[r2SCAN+rVV10] wurtzite Al₀.₆₇Sc₀.₃₃N co-doped with Ca on 4.17% of cation sites and O on 4.17% of anion sites, zero pressure, one Al₃₀Sc₁₆Ca₂N₄₆O₂ SQS: mean Born effective charge of aluminum at right angles to the c axis = 2.63 e, Z*_33(Al), mean, with axis 3 along c = 2.73 e, mean Born effective charge of scandium at right angles to the c axis = 3.03 e, Z*_33(Sc), mean, with axis 3 along c = 3.31 e, mean Born effective charge of calcium at right angles to the c axis = 2.27 e, Z*_33(Ca), mean, with axis 3 along c = 2.32 e
[r2SCAN+rVV10] wurtzite AlN with Mg on 8.33% of the cation sites and Si on 8.33% of the cation sites, (0001) film at -3% biaxial strain, one quasi-random Al40Mg4Si4N48 cell: mean Born effective charge of aluminum at right angles to the c axis = 2.53 e, Z*_33(Al), mean, with axis 3 along c = 2.67 e, mean Born effective charge of magnesium at right angles to the c axis = 1.81 e, Z*_33(Mg), mean, with axis 3 along c = 1.92 e, mean Born effective charge of silicon at right angles to the c axis = 3.08 e, Z*_33(Si), mean, with axis 3 along c = 3.22 e
[r2SCAN+rVV10] wurtzite AlN co-doped with Sr (4.17% of cation sites) and Hf (4.17% of cation sites), zero pressure, one Al₄₄Sr₂Hf₂N₄₈ SQS: mean Born effective charge of aluminum at right angles to the c axis = 2.56 e, Z*_33(Al), mean, with axis 3 along c = 2.71 e, mean Born effective charge of strontium at right angles to the c axis = 2.33 e, Z*_33(Sr), mean, with axis 3 along c = 2.31 e, mean Born effective charge of hafnium at right angles to the c axis = 3.52 e, Z*_33(Hf), mean, with axis 3 along c = 4.04 e
[r2SCAN+rVV10] wurtzite AlN with Ca on 25% of the cation sites and Hf on 25% of the cation sites, stress-free, one quasi-random Al24Ca12Hf12N48 cell: mean Born effective charge of aluminum at right angles to the c axis = 2.67 e, Z*_33(Al), mean, with axis 3 along c = 2.79 e, mean Born effective charge of calcium at right angles to the c axis = 2.19 e, Z*_33(Ca), mean, with axis 3 along c = 2.25 e, mean Born effective charge of hafnium at right angles to the c axis = 3.50 e, Z*_33(Hf), mean, with axis 3 along c = 3.79 e
[r2SCAN+rVV10] Sc-substituted wurtzite AlN (16.7% of all cation sites) with substitution limited to every second c-plane cation layer, σ = 0, Al₄₀Sc₈N₄₈ supercell: mean Born effective charge of aluminum at right angles to the c axis = 2.58 e, Z*_33(Al), mean, with axis 3 along c = 2.71 e, mean Born effective charge of scandium at right angles to the c axis = 3.01 e, Z*_33(Sc), mean, with axis 3 along c = 3.12 e, mean Born effective charge of nitrogen at right angles to the c axis = -2.65 e, Z*_33(N), mean, with axis 3 along c = -2.78 e
[r2SCAN+rVV10] monoclinic (P21/c) HfO2 with Al on 12.5% of the cation sites and compensating vacancies on 3.12% of the O sites, with the dopants filling adjacent cation planes in turn, normal to the polar phase's a axis, stress-free, Hf28Al4O62 cell: ⟨Z*⟩ of Al = 3.31 e, ⟨Z*⟩ of Hf = 5.04 e, ⟨Z*⟩ of O = -2.49 e
[r2SCAN+rVV10] wurtzite Al₀.₆₇Sc₀.₃₃N alloyed with Y at 16.7% of the cation sites, zero pressure, one Al₂₄Sc₁₆Y₈N₄₈ SQS: mean Born effective charge of aluminum at right angles to the c axis = 2.69 e, Z*_33(Al), mean, with axis 3 along c = 2.72 e, mean Born effective charge of scandium at right angles to the c axis = 3.02 e, Z*_33(Sc), mean, with axis 3 along c = 3.31 e, mean Born effective charge of yttrium at right angles to the c axis = 3.22 e, Z*_33(Y), mean, with axis 3 along c = 3.41 e
[r2SCAN+rVV10] wurtzite Al0.67Sc0.33N with Hf on 6.25% of the cation sites and compensating vacancies on 2.08% of the cation sites, stress-free, one quasi-random Al28Sc16Hf3N48 cell: mean Born effective charge of aluminum at right angles to the c axis = 2.67 e, Z*_33(Al), mean, with axis 3 along c = 2.78 e, mean Born effective charge of scandium at right angles to the c axis = 3.02 e, Z*_33(Sc), mean, with axis 3 along c = 3.33 e, mean Born effective charge of hafnium at right angles to the c axis = 3.53 e, Z*_33(Hf), mean, with axis 3 along c = 4.34 e
[r2SCAN+rVV10] wurtzite AlN co-doped with Sr (4.17% of cation sites) and Ge (4.17% of cation sites), zero pressure, one Al₄₄Sr₂Ge₂N₄₈ SQS: mean Born effective charge of aluminum at right angles to the c axis = 2.55 e, Z*_33(Al), mean, with axis 3 along c = 2.70 e, mean Born effective charge of strontium at right angles to the c axis = 2.32 e, Z*_33(Sr), mean, with axis 3 along c = 2.30 e, mean Born effective charge of germanium at right angles to the c axis = 3.01 e, Z*_33(Ge), mean, with axis 3 along c = 3.21 e
[r2SCAN+rVV10] wurtzite Al₀.₈₃Sc₀.₁₇N alloyed with La at 12.5% of the cation sites, zero pressure, one Al₃₄Sc₈La₆N₄₈ SQS: mean Born effective charge of aluminum at right angles to the c axis = 2.63 e, Z*_33(Al), mean, with axis 3 along c = 2.76 e, mean Born effective charge of lanthanum at right angles to the c axis = 3.74 e, Z*_33(La), mean, with axis 3 along c = 3.90 e, mean Born effective charge of scandium at right angles to the c axis = 3.14 e, Z*_33(Sc), mean, with axis 3 along c = 3.35 e
[r2SCAN+rVV10] wurtzite-type Al₀.₆₇Sc₀.₃₃N substituted with beryllium on 12.5% of the cation sites and compensating nitrogen vacancies on 4.17% of the nitrogen sites, zero pressure, one Al₂₆Sc₁₆Be₆N₄₆ SQS: mean Born effective charge of aluminum at right angles to the c axis = 2.58 e, Z*_33(Al), mean, with axis 3 along c = 2.76 e, mean Born effective charge of scandium at right angles to the c axis = 3.05 e, Z*_33(Sc), mean, with axis 3 along c = 3.27 e, mean Born effective charge of beryllium at right angles to the c axis = 1.72 e, Z*_33(Be), mean, with axis 3 along c = 1.87 e
[r2SCAN+rVV10] wurtzite Al₀.₇₅Sc₀.₂₅N co-doped with Ca (8.33% of cation sites) and Ti (8.33% of cation sites), zero pressure, one Al₂₈Sc₁₂Ti₄Ca₄N₄₈ SQS: mean Born effective charge of aluminum at right angles to the c axis = 2.66 e, Z*_33(Al), mean, with axis 3 along c = 2.78 e, mean Born effective charge of titanium at right angles to the c axis = 3.49 e, Z*_33(Ti), mean, with axis 3 along c = 3.82 e, mean Born effective charge of scandium at right angles to the c axis = 3.06 e, Z*_33(Sc), mean, with axis 3 along c = 3.34 e
[r2SCAN+rVV10] wurtzite Al₀.₆₇Sc₀.₃₃N alloyed with Ga at 8.33% of the cation sites, (0001) thin film under -2% biaxial strain, one quasirandom Al₂₈Sc₁₆Ga₄N₄₈ supercell: mean Born effective charge of aluminum at right angles to the c axis = 2.63 e, Z*_33(Al), mean, with axis 3 along c = 2.73 e, mean Born effective charge of scandium at right angles to the c axis = 3.03 e, Z*_33(Sc), mean, with axis 3 along c = 3.17 e, mean Born effective charge of gallium at right angles to the c axis = 2.63 e, Z*_33(Ga), mean, with axis 3 along c = 2.82 e
[r2SCAN+rVV10] wurtzite AlN alloyed with Gd at 8.33% of the cation sites, (0001) thin film under 0% biaxial strain, one quasirandom Al₄₄Gd₄N₄₈ supercell: mean Born effective charge of aluminum at right angles to the c axis = 2.56 e, Z*_33(Al), mean, with axis 3 along c = 2.71 e, mean Born effective charge of gadolinium at right angles to the c axis = 3.18 e, Z*_33(Gd), mean, with axis 3 along c = 3.34 e, mean Born effective charge of nitrogen at right angles to the c axis = -2.61 e, Z*_33(N), mean, with axis 3 along c = -2.76 e
[r2SCAN+rVV10] wurtzite AlN alloyed with Gd at 16.7% of the cation sites, (0001) thin film under +2% biaxial strain, one quasirandom Al₄₀Gd₈N₄₈ supercell: mean Born effective charge of aluminum at right angles to the c axis = 2.60 e, Z*_33(Al), mean, with axis 3 along c = 2.73 e, mean Born effective charge of gadolinium at right angles to the c axis = 3.17 e, Z*_33(Gd), mean, with axis 3 along c = 3.49 e, mean Born effective charge of nitrogen at right angles to the c axis = -2.70 e, Z*_33(N), mean, with axis 3 along c = -2.86 e
[r2SCAN+rVV10] polar orthorhombic Hf₀.₅Zr₀.₅O₂ (space group 29) with cation-site Al at 12.5% and compensating O vacancies on 3.12% of the O sublattice, (111) thin film under 0% biaxial strain, one quasirandom Hf₁₄Zr₁₄Al₄O₆₂ supercell (remark: the polar phase is strongly distorted; a more distorted form of the stress-free polar phase is lower): ⟨Z*⟩ of Al = 3.32 e, ⟨Z*⟩ of Hf = 5.15 e, ⟨Z*⟩ of Zr = 5.24 e, ⟨Z*⟩ of O = -2.56 e
[r2SCAN+rVV10] wurtzite Al0.75Sc0.25N with As on 2.08% of the anion sites, stress-free, one quasi-random Al36Sc12N47As cell: mean Born effective charge of aluminum at right angles to the c axis = 2.62 e, Z*_33(Al), mean, with axis 3 along c = 2.71 e, mean Born effective charge of scandium at right angles to the c axis = 2.98 e, Z*_33(Sc), mean, with axis 3 along c = 3.39 e, mean Born effective charge of nitrogen at right angles to the c axis = -2.74 e, Z*_33(N), mean, with axis 3 along c = -2.88 e
[r2SCAN+rVV10] wurtzite Al₀.₆₇Sc₀.₃₃N alloyed with B at 8.33% of the cation sites, (0001) thin film under +3% biaxial strain, one quasirandom Al₂₈Sc₁₆B₄N₄₈ supercell: mean Born effective charge of aluminum at right angles to the c axis = 2.65 e, Z*_33(Al), mean, with axis 3 along c = 2.87 e, mean Born effective charge of scandium at right angles to the c axis = 3.08 e, Z*_33(Sc), mean, with axis 3 along c = 3.50 e, mean Born effective charge of boron at right angles to the c axis = 2.36 e, Z*_33(B), mean, with axis 3 along c = 2.54 e
[r2SCAN+rVV10] Zr-doped wurtzite AlN with Zr on 6.25% of cation sites and charge-compensating vacancies on 2.08% of cation sites, (0001) thin film under +2% biaxial strain, one quasirandom Al₄₄Zr₃N₄₈ supercell: mean Born effective charge of aluminum at right angles to the c axis = 2.57 e, Z*_33(Al), mean, with axis 3 along c = 2.77 e, mean Born effective charge of zirconium at right angles to the c axis = 3.70 e, Z*_33(Zr), mean, with axis 3 along c = 4.32 e, mean Born effective charge of nitrogen at right angles to the c axis = -2.59 e, Z*_33(N), mean, with axis 3 along c = -2.81 e
[r2SCAN+rVV10] wurtzite Al0.67Sc0.33N with Zn on 2.08% of the cation sites and Hf on 2.08% of the cation sites, stress-free, one quasi-random Al30Sc16HfZnN48 cell: mean Born effective charge of aluminum at right angles to the c axis = 2.65 e, Z*_33(Al), mean, with axis 3 along c = 2.77 e, mean Born effective charge of scandium at right angles to the c axis = 3.00 e, Z*_33(Sc), mean, with axis 3 along c = 3.27 e, mean Born effective charge of zinc at right angles to the c axis = 1.78 e, Z*_33(Zn), mean, with axis 3 along c = 1.86 e
[r2SCAN+rVV10] wurtzite AlN with Ca on 8.33% of the cation sites and Ti on 8.33% of the cation sites, (0001) film at -2% biaxial strain, one quasi-random Al40Ca4Ti4N48 cell: mean Born effective charge of aluminum at right angles to the c axis = 2.58 e, Z*_33(Al), mean, with axis 3 along c = 2.71 e, mean Born effective charge of calcium at right angles to the c axis = 2.21 e, Z*_33(Ca), mean, with axis 3 along c = 2.38 e, mean Born effective charge of titanium at right angles to the c axis = 3.49 e, Z*_33(Ti), mean, with axis 3 along c = 3.85 e
[r2SCAN+rVV10] wurtzite AlN co-doped with Mg (25% of cation sites) and Si (25% of cation sites), zero pressure, one Al₂₄Mg₁₂Si₁₂N₄₈ SQS: mean Born effective charge of aluminum at right angles to the c axis = 2.57 e, Z*_33(Al), mean, with axis 3 along c = 2.71 e, mean Born effective charge of magnesium at right angles to the c axis = 1.84 e, Z*_33(Mg), mean, with axis 3 along c = 1.99 e, mean Born effective charge of silicon at right angles to the c axis = 3.08 e, Z*_33(Si), mean, with axis 3 along c = 3.14 e
[r2SCAN+rVV10] aluminum and tungsten co-doped tetragonal-phase Hf₀.₅Zr₀.₅O₂ (P42/nmc), at 6.25% and 3.12% of cation sites, respectively, zero pressure, one Zr₁₅Hf₁₄Al₂WO₆₄ SQS (remark: the tetragonal cell is distorted, and is tetragonal only on average; the cell is held, and may deform if free): ⟨Z*⟩ of Al = 3.25 e, ⟨Z*⟩ of Hf = 5.26 e, ⟨Z*⟩ of Zr = 5.34 e, ⟨Z*⟩ of W = 6.87 e, ⟨Z*⟩ of O = -2.61 e
[r2SCAN+rVV10] wurtzite-type AlN substituted with calcium on 6.25% of the cation sites and compensating nitrogen vacancies on 2.08% of the nitrogen sites, zero pressure, one Al₄₅Ca₃N₄₇ SQS: mean Born effective charge of aluminum at right angles to the c axis = 2.52 e, Z*_33(Al), mean, with axis 3 along c = 2.68 e, mean Born effective charge of calcium at right angles to the c axis = 2.24 e, Z*_33(Ca), mean, with axis 3 along c = 2.29 e, mean Born effective charge of nitrogen at right angles to the c axis = -2.56 e, Z*_33(N), mean, with axis 3 along c = -2.71 e